the transition state of the gas-phase protolysis TiBr4 + (CH3)3CNH2 → Ti((CH3)3CNH)Br3 + HBr, singlet path; ωB97X-D3(BJ); interatomic distance R(H-Br) of the incipient bond 1.62 Å; forming-bond H-Br Mayer BO 0.68
initial complex formed between ScBr₃ and HCl in the gas phase before protolytic cleavage to ScBr₂Cl and HBr, singlet; ωB97X-D3(BJ); d(H–Br) for the bond formed by the reaction 2.76 Å; hydrogen-bromine bond order from Mayer analysis for the bond that the reaction forms 0.03
gas-phase abstraction reaction of H atoms with SiBr₄ to give SiBr₃ and HBr; ωB97X-D3(BJ); H-Br distance (new bond, second product) 1.42 Å; H-Br Mayer BO (bond formed, product 2) 0.99
transition state for the gas-phase protolysis reaction TaBr₅ + HI → TaBr₄I + HBr, singlet path; ωB97X-D3(BJ); interatomic distance R(H-Br) of the incipient bond 1.74 Å; forming-bond H-Br Mayer BO 0.39
gas-phase reaction ScBr₃ + N₂H₄ → Sc(NH₂NH)Br₂ + HBr; ωB97X-D3(BJ); H-Br distance (new bond, second product) 1.42 Å; H-Br Mayer BO (bond formed, product 2) 0.99
the transition state of the gas-phase reaction MoO2Br2 + Si(OH)(NH2)3 → MoO2(OSi(NH2)3)Br + HBr, singlet path; second reactant: a molecular model of a silanol on nitride; surface modeled: silicon nitride; ωB97X-D3(BJ) (remark: another of the model's groups binds in the highest saddle, which may lie too low); interatomic distance R(H-Br) of the incipient bond 1.59 Å; forming-bond H-Br Mayer BO 0.67
the transition state of the gas-phase silylation TaBr5 + SiH4 → Ta(SiH3)Br4 + HBr, singlet path; ωB97X-D3(BJ); interatomic distance R(H-Br) of the incipient bond 1.46 Å; forming-bond H-Br Mayer BO 0.80
reactant complex of the gas-phase reaction MoO2Br2 + Si(OH)(NH2)3 → MoO2(OSi(NH2)3)Br + HBr, singlet; second reactant: a molecular model of a silanol on nitride; surface modeled: silicon nitride; ωB97X-D3(BJ); d(H–Br) for the bond formed by the reaction 3.09 Å; hydrogen-bromine bond order from Mayer analysis for the bond that the reaction forms 0.00
transition state for the gas-phase protolysis reaction MoO₂Br₂ + CH₃OH → MoO₂(CH₃O)Br + HBr, singlet path; ωB97X-D3(BJ); interatomic distance R(H-Br) of the incipient bond 1.58 Å; forming-bond H-Br Mayer BO 0.66
transition state for the gas-phase protolysis reaction TiBr₄ + HI → TiBr₃I + HBr, singlet path; ωB97X-D3(BJ); interatomic distance R(H-Br) of the incipient bond 1.73 Å; forming-bond H-Br Mayer BO 0.39
gas-phase reaction MoO2Br2 + Si(OH)(NH2)3 → MoO2(OSi(NH2)3)Br + HBr, second reactant: a molecular model of a silanol on nitride; surface modeled: silicon nitride; ωB97X-D3(BJ); H-Br distance (new bond, second product) 1.42 Å; H-Br Mayer BO (bond formed, product 2) 0.99
the transition state of the gas-phase reaction MoO2Br2 + Si(NH2)(OSiH3)3 → MoO2(NHSi(OSiH3)3)Br + HBr, singlet path; second reactant: a molecular model of an amino group on oxide; surface modeled: silicon oxynitride; ωB97X-D3(BJ) (remark: another of the model's groups binds in the highest saddle, which may lie too low); interatomic distance R(H-Br) of the incipient bond 1.52 Å; forming-bond H-Br Mayer BO 0.77
initial complex formed between ScBr₃ and HI in the gas phase before protolytic cleavage to ScBr₂I and HBr, singlet; ωB97X-D3(BJ); d(H–Br) for the bond formed by the reaction 4.17 Å; hydrogen-bromine bond order from Mayer analysis for the bond that the reaction forms 0.00
the reactant complex of the gas-phase reaction MoO2Br2 + Si(OH)2(OSiH3)2 → MoO2(OSi(OH)(OSiH3)2)Br + HBr, singlet; second reactant: a molecular model of a geminal silanol; surface modeled: silica; ωB97X-D3(BJ); d(H–Br) for the bond formed by the reaction 2.69 Å; hydrogen-bromine bond order from Mayer analysis for the bond that the reaction forms 0.00
initial complex formed between BBr₃ and N₂H₄ in the gas phase before protolytic cleavage to BBr₂NHNH₂ and HBr, singlet; ωB97X-D3(BJ); d(H–Br) for the bond formed by the reaction 2.72 Å; hydrogen-bromine bond order from Mayer analysis for the bond that the reaction forms 0.04
the gas-phase silylation MoO2Br2 + SiHCl3 → MoO2(SiCl3)Br + HBr; ωB97X-D3(BJ); H-Br distance (new bond, second product) 1.42 Å; H-Br Mayer BO (bond formed, product 2) 0.99